DFT results

r²SCAN predicts that O on N's site next to a vacancy of N in β-Si3N4 (P63/m) (on the N site with 3 Si neighbours at a mean 1.73 Å and the N site with 3 Si neighbours at a mean 1.74 Å, net spin 0 μB at charge 0 and 1 μB at charge -1, in a metastable form at charge -1) (remark: such barriers missed their lab check, and real ones can be far lower) has a Marcus barrier for electron capture in charge state 0 of 0.01 eV and an activation barrier for capture of a hole at charge -1, Marcus model of 2.29 eV.

HSE06 gives W on Ti's site in tetragonal SrTiO3 (I4/mcm) (net spin 0 μB at charge +2 and 1 μB at charge +1) (remark: depends on the cell's size; may include a distortion of the host itself; from an extrapolated curve; such barriers missed their lab check, and real ones can be far lower) a Marcus barrier for electron capture in charge state +2 of 0.15 eV and an activation barrier for capture of a hole at charge +1, Marcus model of 2.42 eV.

r²SCAN predicts that an Ag–vacancy defect pair (Ag_Zn–V_Zn) in B4 zinc monoxide (net spin moment: 1 μB for charge 0, 0 μB for charge -1) (remark: depends on the cell's size; such barriers missed their lab check, and real ones can be far lower) has a Marcus barrier for electron capture in charge state 0 of 0.84 eV, a classical barrier to hole trapping by the defect in charge state -1, from configuration-coordinate curves of 0.01 eV and an activation barrier for capture of a hole at charge -1, Marcus model of 0.01 eV.

DD-r²SCAN predicts that Ge substituting for Zn (Ge_Zn) in cubic zinc telluride (net spin moment: 0 μB for charge +2, 1 μB for charge +1) (remark: such barriers missed their lab check, and real ones can be far lower) has a Marcus barrier for electron capture in charge state +2 of 1.95 eV, a classical barrier to hole trapping by the defect in charge state +1, from configuration-coordinate curves of 0.07 eV and an activation barrier for capture of a hole at charge +1, Marcus model of 0.04 eV.

r²SCAN gives an As–Cl defect pair (As_Si–Cl_C) in 4H-carborundum (hk pair with h on the Si sublattice and k on the C sublattice, net magnetic moment 1 μB when the charge is +3 and 0 μB when it is +2) (remark: the pair isn't bound at some charges; other motions may carry the capture; such barriers missed their lab check, and real ones can be far lower) a Marcus barrier for electron capture in charge state +3 of 1.26 eV.

DD-r²SCAN predicts that Ag substituting for Si (Ag_Si) in zinc blende SiGe (F-43m, no. 216) (alloy with ordered site occupancy, spin-only moment 1 μ_B at charge state 0, 2 μ_B at charge state -1) (remark: the spin is unsure; other motions may carry the capture; such barriers missed their lab check, and real ones can be far lower) has an activation barrier for capture of a hole at charge -1, Marcus model of 0.55 eV.

HISS gives a vacancy–vacancy defect pair (V_C–V_C) in diamond (carbon) (net spin moment: 1 μB for charge +1, 2 μB for charge 0) (remark: the spin is unsure; a real capture probably passes through an excited state; such barriers missed their lab check, and real ones can be far lower) an activation barrier for capture of a hole at charge 0, Marcus model of 1.36 eV.

HISS predicts that a N–Ta defect pair (N_O–Ta_Hf) in monoclinic hafnium(IV) oxide (P21/c, no. 14) (O sublattice position coordinated by 3 Hf atoms, mean separation 2.08 Å, total spin magnetization 0 μB (charge state +2), 1 μB (charge state +1)) (remark: one charge is never the lowest (negative U); a lower electronic state was found; the carrier changes its orbital on the way; one vibration describes it poorly; such barriers missed their lab check, and real ones can be far lower) has a Marcus barrier for electron capture in charge state +2 of 0.17 eV.

HSE06 gives N substituting for O (N_O) in hafnium zirconate (Pc, no. 7) (on the O site with 2 Hf + 2 Zr neighbours at a mean 2.19 Å, and after electron capture on the O site with 2 Hf + 2 Zr neighbours at a mean 2.19 Å, net spin 0 μB at charge +5 and 1 μB at charge +4, metastable at charge +4) (remark: it has rearranged away from the named sites; one charge is never the lowest (negative U); an unsure charge correction; the carrier changes its orbital on the way; a lower structure may be missing; such barriers missed their lab check, and real ones can be far lower) a Marcus barrier for electron capture in charge state +5 of 0.04 eV.

HISS predicts that a Be–vacancy defect pair (Be_Ga–V_As) in zinc blende gallium monoarsenide (m = 1 μB (q = +1) and 0 μB (q = 0), metastable geometry for q = +1 and 0) (remark: one charge is never the lowest (negative U); other motions may carry the capture; one vibration describes it poorly; from an extrapolated curve; such barriers missed their lab check, and real ones can be far lower) has a Marcus barrier for electron capture in charge state +1 of 0.08 eV.

DD-r²SCAN predicts that N substituting for O (N_O) in zircon-type hafnium(IV) silicate (net spin moment: 1 μB for charge +2, 0 μB for charge +1, metastable defect configuration for charge +2) (remark: one charge is never the lowest (negative U); the same atoms are lower as another defect; the spin is unsure; such barriers missed their lab check, and real ones can be far lower) has an activation barrier for capture of a hole at charge +1, Marcus model of 0.01 eV.

r²SCAN gives Li on Ga's site next to Mg on Ga's site in wurtzite GaN (P63mc) (net spin 2 μB at charge -1 and 1 μB at charge -2) (remark: the pair isn't bound at some charges; such barriers missed their lab check, and real ones can be far lower) an activation barrier for capture of a hole at charge -2, Marcus model of 0.13 eV.

r²SCAN predicts that Cr on La's site in hexagonal La2O3 (P-3m1) (net spin 2 μB at charge +1 and 3 μB at charge 0) (remark: the host also self-traps holes; such barriers missed their lab check, and real ones can be far lower) has an activation barrier for capture of a hole at charge 0, Marcus model of 0.20 eV.

DD-r²SCAN predicts that an Al–Pt defect pair (Al_Si–Pt_Si) in diamond cubic elemental silicon (Fd-3m, no. 227) (net spin moment: 1 μB for charge 0, 0 μB for charge -1) (remark: the spin is unsure; such barriers missed their lab check, and real ones can be far lower) has a Marcus barrier for electron capture in charge state 0 of 0.19 eV and an activation barrier for capture of a hole at charge -1, Marcus model of 0.40 eV.

HISS gives a Zr–vacancy defect pair (Zr_Ga–V_Ga) in beta-gallium sesquioxide (on Ga bonded to 4 O at 1.84 Å on average and Ga bonded to 4 O at 1.84 Å on average, magnetization 2 μB per cell at charge 0 and 1 μB per cell at charge -1) (remark: it has rearranged away from the named sites; one charge is never the lowest (negative U); the host also self-traps holes; such barriers missed their lab check, and real ones can be far lower) an activation barrier for capture of a hole at charge -1, Marcus model of 0.22 eV.

r²SCAN predicts that Zn on In's site next to interstitial H in bixbyite In2O3 (Ia-3) (on the In site with 6 O neighbours at a mean 2.19 Å, net spin 1 μB at charge +1 and 0 μB at charge 0, in a metastable form at charge +1) (remark: from an extrapolated curve; such barriers missed their lab check, and real ones can be far lower) has a Marcus barrier for electron capture in charge state +1 of 0.78 eV.

HSE06 predicts that a H interstitial (H_i) in molybdenite (moly disulfide) (P63/mmc, no. 194) (net spin moment: 1 μB for charge 0, 0 μB for charge -1) (remark: such barriers missed their lab check, and real ones can be far lower) has a Marcus barrier for electron capture in charge state 0 of 0.01 eV and an activation barrier for capture of a hole at charge -1, Marcus model of 2.28 eV.

HSE06 gives Cu on Zn's site in zinc-blende ZnSe (F-43m) (net spin 1 μB at charge 0 and 0 μB at charge -1) (remark: such barriers missed their lab check, and real ones can be far lower) an activation barrier for capture of a hole at charge -1, Marcus model of 0.25 eV.

DD-r²SCAN predicts that Al on the As site (Al_As) in zinc blende aluminium arsenide (F-43m, no. 216) (net spin moment: 0 μB for charge +4, 1 μB for charge +3) (remark: one charge is never the lowest (negative U); such barriers missed their lab check, and real ones can be far lower) has a Marcus barrier for electron capture in charge state +4 of 1.36 eV, a classical barrier to hole trapping by the defect in charge state +3, from configuration-coordinate curves of 0.03 eV and an activation barrier for capture of a hole at charge +3, Marcus model of 0.03 eV.

HISS predicts that Os substituting for Ti (Os_Ti) in rutile titanium(IV) oxide (net spin moment: 2 μB for charge 0, 1 μB for charge -1) (remark: depends on the cell's size; such barriers missed their lab check, and real ones can be far lower) has a Marcus barrier for electron capture in charge state 0 of 0.00 eV.

HSE06 gives an In–In defect pair (In_Ge–In_Ge) in diamond-cubic germanium (Fd-3m, no. 227) (net spin moment: 0 μB for charge 0, 1 μB for charge -1) (remark: the pair isn't bound at some charges; such barriers missed their lab check, and real ones can be far lower) a Marcus barrier for electron capture in charge state 0 of 0.22 eV and an activation barrier for capture of a hole at charge -1, Marcus model of 0.04 eV.

HISS gives a Li–Sn defect pair (Li_Zn–Sn_Ga) in indium gallium zinc oxide (P2/m, no. 10) (ordered cations, spin moment of 1 μB in the +1 charge state and 0 μB in the 0 charge state) (remark: from an extrapolated curve; such barriers missed their lab check, and real ones can be far lower) a Marcus barrier for electron capture in charge state +1 of 0.74 eV, a classical barrier to hole trapping by the defect in charge state 0, from configuration-coordinate curves of 0.06 eV and an activation barrier for capture of a hole at charge 0, Marcus model of 0.07 eV.

DD-r²SCAN predicts that a vacancy–H defect pair (V_Si–H_i) in α-quartz silicon(IV) oxide (net spin moment: 0 μB for charge -1, 1 μB for charge -2) (remark: a lower electronic state was found; one charge is never the lowest (negative U); other motions may carry the capture; one vibration describes it poorly; such barriers missed their lab check, and real ones can be far lower) has an activation barrier for capture of a hole at charge -2, Marcus model of 0.10 eV.

DD-r²SCAN gives Sb substituting for Y (Sb_Y) in cubic yttrium sesquioxide (Ia-3, no. 206) (Y site with O coordination number 6 and average bond distance 2.28 Å, supercell moment 0 μB for charge 0, 1 μB for charge -1, metastable atomic arrangement for charge 0) (remark: one charge is never the lowest (negative U); one vibration describes it poorly; the host also self-traps holes; such barriers missed their lab check, and real ones can be far lower) an activation barrier for capture of a hole at charge -1, Marcus model of 1.38 eV.

HISS predicts that an Al self-interstitial (Al_i) in wurtzite aluminium nitride (net spin moment: 0 μB for charge +3, 1 μB for charge +2, metastable defect configuration for charge +2) (remark: one charge is never the lowest (negative U); one vibration describes it poorly; such barriers missed their lab check, and real ones can be far lower) has a Marcus barrier for electron capture in charge state +3 of 0.04 eV and an activation barrier for capture of a hole at charge +2, Marcus model of 0.98 eV.

HISS predicts that C substituting for O (C_O) in cassiterite (tin(IV) oxide) (net spin moment: 1 μB for charge +5, 0 μB for charge +4, metastable defect configuration for charge +5) (remark: it has rearranged away from the named sites; one charge is never the lowest (negative U); the same atoms are lower as another defect; a lower electronic state was found; an unsure charge correction; other motions may carry the capture; such barriers missed their lab check, and real ones can be far lower) has a Marcus barrier for electron capture in charge state +5 of 0.08 eV.

DD-r²SCAN gives Ge on P's site in zinc-blende InP (F-43m) (net spin 1 μB at charge 0 and 0 μB at charge -1) (remark: from an extrapolated curve; such barriers missed their lab check, and real ones can be far lower) a Marcus barrier for electron capture in charge state 0 of 1.53 eV, a classical barrier to hole trapping by the defect in charge state -1, from configuration-coordinate curves of 0.07 eV and an activation barrier for capture of a hole at charge -1, Marcus model of 0.03 eV.

HSE06 predicts that Hg on Ge's site in rutile GeO2 (P42/mnm) (net spin 2 μB at charge 0 and 1 μB at charge -1) (remark: such barriers missed their lab check, and real ones can be far lower) has a Marcus barrier for electron capture in charge state 0 of 0.49 eV, a classical barrier to hole trapping by the defect in charge state -1, from configuration-coordinate curves of 0.26 eV and an activation barrier for capture of a hole at charge -1, Marcus model of 0.21 eV.

HSE06 predicts that N on O's site next to a vacancy of O in alpha-Al2O3 (R-3c) (net spin 0 μB at charge +1 and 1 μB at charge 0) (remark: such barriers missed their lab check, and real ones can be far lower) has a Marcus barrier for electron capture in charge state +1 of 1.04 eV, a classical barrier to hole trapping by the defect in charge state 0, from configuration-coordinate curves of 1.31 eV and an activation barrier for capture of a hole at charge 0, Marcus model of 1.10 eV.

DD-r²SCAN gives the B vacancy (V_B) in h-boron nitride (net spin moment: 1 μB for charge 0, 2 μB for charge -1) (remark: may be a broken-symmetry spin state; such barriers missed their lab check, and real ones can be far lower) an activation barrier for capture of a hole at charge -1, Marcus model of 2.03 eV.

r²SCAN predicts that Mn on Mg's site in MgO (Fm-3m) (net spin 4 μB at charge +1 and 5 μB at charge 0) (remark: such barriers missed their lab check, and real ones can be far lower) has a Marcus barrier for electron capture in charge state +1 of 0.58 eV and an activation barrier for capture of a hole at charge 0, Marcus model of 0.07 eV.

HISS predicts that Os substituting for Cd (Os_Cd) in zinc blende cadmium(II) telluride (net spin moment: 0 μB for charge +2, 1 μB for charge +1) (remark: such barriers missed their lab check, and real ones can be far lower) has a Marcus barrier for electron capture in charge state +2 of 0.92 eV, a classical barrier to hole trapping by the defect in charge state +1, from configuration-coordinate curves of 0.01 eV and an activation barrier for capture of a hole at charge +1, Marcus model of 0.01 eV.